First-principles data

| compound | space group | system | theory | remark | result |
|---|---|---|---|---|---|
| diamond cubic Si | Fd-3m | S on Si's site next to interstitial Ni, in its lowest form at each charge | HSE06 | - | defect level E(+2/+1) − E_v, hydrostatic strain with ΔV/V₀ = -1.5% 0.469 eV; defect level E(+2/+1) − E_v, hydrostatic strain with ΔV/V₀ = +1.5% 0.472 eV; charge transition level ε(+2/+1) relative to the VBM at -2% biaxial strain in the (001) plane, most favorable defect orientation 0.311 eV; charge transition level ε(+2/+1) relative to the VBM at +2% biaxial strain in the (001) plane, most favorable defect orientation 0.260 eV; (+2/+1) charge transition level above the VBM at -1% strain under uniaxial stress along [110], most favorable defect orientation 0.382 eV; (+2/+1) charge transition level above the VBM at +1% strain under uniaxial stress along [110], most favorable defect orientation 0.402 eV |
| monoclinic ZrO2 | - | Ta(Zr)-Sr(Zr) complex, most stable configuration of each charge state | HSE06 | the supercell may bias an open shell's anisotropy; not checked against measurements | defect level E(-1/-2) − E_v, hydrostatic strain with ΔV/V₀ = -1.5% 5.005 eV; defect level E(-1/-2) − E_v, hydrostatic strain with ΔV/V₀ = +1.5% 4.941 eV; ε(-1/-2) − E_VBM at -2% biaxial (001) strain 5.160 eV; ε(-1/-2) − E_VBM at +2% biaxial (001) strain 4.850 eV; ε(-1/-2) − E_VBM under [100] uniaxial stress at -1% strain 5.007 eV; ε(-1/-2) − E_VBM under [100] uniaxial stress at +1% strain 4.921 eV |
| zinc-blende ZnS | F-43m | Ti on Zn's site, in its lowest form at each charge | HSE06 | not checked against measurements | defect level E(+1/0) − E_v, hydrostatic strain with ΔV/V₀ = -1.5% 1.873 eV; defect level E(+1/0) − E_v, hydrostatic strain with ΔV/V₀ = +1.5% 1.884 eV; charge transition level ε(+1/0) relative to the VBM at -2% biaxial strain in the (001) plane, most favorable defect orientation 1.842 eV; charge transition level ε(+1/0) relative to the VBM at +2% biaxial strain in the (001) plane, most favorable defect orientation 1.806 eV; (+1/0) charge transition level above the VBM at -1% strain under uniaxial stress along [110], most favorable defect orientation 1.842 eV; (+1/0) charge transition level above the VBM at +1% strain under uniaxial stress along [110], most favorable defect orientation 1.859 eV |
| wurtzite GaN | P63mc | Mn on Ga's site next to interstitial N, in its lowest form at each charge | HSE06 | not checked against measurements | defect level E(+1/0) − E_v, hydrostatic strain with ΔV/V₀ = -1.5% 1.038 eV; defect level E(+1/0) − E_v, hydrostatic strain with ΔV/V₀ = +1.5% 0.984 eV; ε(+1/0) − E_VBM at -2% biaxial (001) strain 0.956 eV; ε(+1/0) − E_VBM at +2% biaxial (001) strain 0.928 eV; (+1/0) charge transition level above the VBM at -1% strain under uniaxial stress along [100], most favorable defect orientation 0.924 eV; (+1/0) charge transition level above the VBM at +1% strain under uniaxial stress along [100], most favorable defect orientation 0.984 eV |
| monoclinic HfO2 | P21/c | S on O's site next to S on O's site, in its lowest form at each charge | HSE06 | not checked against measurements | defect level E(+2/0) − E_v, hydrostatic strain with ΔV/V₀ = -1.5% 2.473 eV; defect level E(+2/0) − E_v, hydrostatic strain with ΔV/V₀ = +1.5% 2.497 eV; ε(+2/0) − E_VBM at -2% biaxial (001) strain 2.627 eV; ε(+2/0) − E_VBM at +2% biaxial (001) strain 2.398 eV; ε(+2/0) − E_VBM under [100] uniaxial stress at -1% strain 2.490 eV; ε(+2/0) − E_VBM under [100] uniaxial stress at +1% strain 2.464 eV |
| diamond (C) | - | Sn(C)-Mg(C) complex, most stable configuration of each charge state | HSE06 | - | defect level E(+1/0) − E_v, hydrostatic strain with ΔV/V₀ = -1.5% 0.779 eV; defect level E(+1/0) − E_v, hydrostatic strain with ΔV/V₀ = +1.5% 0.756 eV; charge transition level ε(+1/0) relative to the VBM at -2% biaxial strain in the (001) plane, most favorable defect orientation 0.724 eV; charge transition level ε(+1/0) relative to the VBM at +2% biaxial strain in the (001) plane, most favorable defect orientation 0.548 eV; (+1/0) charge transition level above the VBM at -1% strain under uniaxial stress along [110], most favorable defect orientation 0.720 eV; (+1/0) charge transition level above the VBM at +1% strain under uniaxial stress along [110], most favorable defect orientation 0.725 eV |
| cubic Y2O3 | Ia-3 | Ca on Y's site next to interstitial H, in its lowest form at each charge | HSE06 | the supercell may bias an open shell's anisotropy; its two charges lie on unlike sites or axes; not checked against measurements | defect level E(+1/0) − E_v, hydrostatic strain with ΔV/V₀ = -1.5% 0.358 eV; defect level E(+1/0) − E_v, hydrostatic strain with ΔV/V₀ = +1.5% 0.407 eV; charge transition level ε(+1/0) relative to the VBM at -2% biaxial strain in the (001) plane, most favorable defect orientation 0.442 eV; charge transition level ε(+1/0) relative to the VBM at +2% biaxial strain in the (001) plane, most favorable defect orientation 0.397 eV; (+1/0) charge transition level above the VBM at -1% strain under uniaxial stress along [110], most favorable defect orientation 0.389 eV; (+1/0) charge transition level above the VBM at +1% strain under uniaxial stress along [110], most favorable defect orientation 0.388 eV |
| alpha-Al2O3 | R-3c | C on O's site next to N on O's site, in its lowest form at each charge | HSE06 | the spin is unsure; the supercell may bias an open shell's anisotropy; not checked against measurements | defect level E(+1/0) − E_v, hydrostatic strain with ΔV/V₀ = -1.5% 3.503 eV; defect level E(+1/0) − E_v, hydrostatic strain with ΔV/V₀ = +1.5% 3.524 eV; ε(+1/0) − E_VBM at -2% biaxial (001) strain 3.422 eV; ε(+1/0) − E_VBM at +2% biaxial (001) strain 3.400 eV; (+1/0) charge transition level above the VBM at -1% strain under uniaxial stress along [100], most favorable defect orientation 3.501 eV; (+1/0) charge transition level above the VBM at +1% strain under uniaxial stress along [100], most favorable defect orientation 3.494 eV |